r2SCAN+rVV10 gives a lone O2 molecule on free-standing 2D 1H-MoS2 with one S vacancy in the top plane and one in the bottom plane, as close as possible (in its physisorption well) (remark: the molecule can also react with the sheet) an O-O bond length in the molecule of 1.226 Å, a maximum displacement of the membrane atoms of 0.00 Å and a total magnetic moment μ_tot (spin contribution) of 2 Bohr magnetons.